CCSD(T)//ωB97X-D3(BJ) gives the polar dissociation of an isolated LaOF molecule to LaF⁺ and O⁻ by electron impact (remark: not checked against measurements) a thermochemical threshold at 0 K of 11.59 eV.